Q: What does RPBE give for the (100) orthorhombic yttrium chromite surface [Pnma, orthorhombic] (11.1 Å slab) (remark: not the ground state)?
A: The net spin moment is 0.60 μB/atom.

Task: estimate the GGA-PBEsol result for the (11-20) surface of Co2Cu [P-3m1] (3.7 Å film).
Answer: net spin moment 1.21 μB/atom

Q: What does GGA-PBEsol give for monoclinic RuCoSi2 [P21, monoclinic]?
A: The net spin moment is 0.18 μB/atom.

Q: What does GGA-PBE give for the (001) cubic Mo4GaS8 surface (14.7 Å slab)?
A: The net spin moment is 0.06 μB/atom.

Task: estimate the GGA-PBEsol result for tetragonal Mn2NiZn [P4/mmm, tetragonal].
Answer: net spin moment 1.96 μB/atom

Task: estimate the GGA-PBEsol result for Rb2OsBr6 [Fm-3m].
Answer: net spin moment 0.22 μB/atom

Q: What does GGA-PBEsol give for the (11-20) surface of SrMn2As2 [P-3m1] (5.9 Å film) (remark: not the ground state)?
A: The net spin moment is 1.09 μB/atom.

Task: estimate the r²SCAN result for a (11-20) slab of CoPt (thickness ≈ 8 Å, indexed as {110} in the underlying cubic cell, Fe substituted for the outermost Co).
Answer: net spin moment 1.38 μB/atom

Q: What does WC give for the (111) surface of Ni [Fm-3m] (12.2 Å film)?
A: The net spin moment is 0.66 μB/atom.

Task: estimate the r²SCAN result for orthorhombic LiMnVO4 [Cmcm, orthorhombic] (remark: not the ground state).
Answer: net spin moment 0.71 μB/atom

Task: estimate the LDA result for the (110) tetragonal CoAgAl2 surface [P4/mmm, tetragonal] (6.0 Å slab).
Answer: net spin moment 0.04 μB/atom

Q: What does GGA-PBEsol give for the (11-20) rhombohedral NaCoOTe surface [R3m, rhombohedral] (9.8 Å slab) (remark: doubtful: the cells may differ in a second way, such as a distortion that only some of them made, so their differences needn't come from the stated change)?
A: The net spin moment is 0.50 μB/atom.

Q: What does GGA-PBEsol give for the (10-10) rhombohedral NiFe surface [R-3m, rhombohedral] (4.3 Å slab)?
A: The net spin moment is 1.76 μB/atom.

Q: What does BLYP give for tetragonal FeNi2Pt [P4/mmm, tetragonal]?
A: The net spin moment is 1.18 μB/atom.

Q: What does optB86b-vdW give for rhombohedral Mn3Fe4 [R-3m, rhombohedral]?
A: The net spin moment is 1.56 μB/atom.

Task: estimate the BLYP result for monoclinic Fe3Co2Pt [P2/m, monoclinic].
Answer: net spin moment 2.00 μB/atom

Q: What does GGA-PBEsol give for the (101) tetragonal BaCo2As2 surface [I4/mmm, tetragonal] (3.7 Å slab)?
A: The net spin moment is 0.36 μB/atom.

Task: estimate the GGA-PBE result for the (11-20) trigonal CoNiCu surface [P3m1, trigonal] (5.0 Å slab).
Answer: net spin moment 0.82 μB/atom

Task: estimate the GGA-PBEsol result for the (100) monoclinic NiCu surface [C2/m, monoclinic] (12.1 Å slab).
Answer: net spin moment 0.12 μB/atom

Q: What does LDA give for the (11-20) rhombohedral NaSmS2 surface [R-3m, rhombohedral] (4.0 Å slab)?
A: The net spin moment is 1.25 μB/atom.

Task: estimate the GGA-PBEsol result for the (11-20) trigonal EuZn2P2 surface [P-3m1, trigonal] (6.0 Å slab).
Answer: net spin moment 1.40 μB/atom

Task: estimate the LDA result for Fe3Ni2 [C2/m].
Answer: net spin moment 1.81 μB/atom
Experimentally, Fe0.6Ni0.4 (alloy, Fm-3m) has a saturation moment per atom of 1.82 μB.

Task: estimate the r2SCAN+rVV10 result for triclinic TiVMo2O8 [P-1, triclinic].
Answer: net spin moment 0.37 μB/atom

Task: estimate the LDA result for the (100) surface of Mn2Au5 [C2/m] (4.5 Å film).
Answer: net spin moment 1.26 μB/atom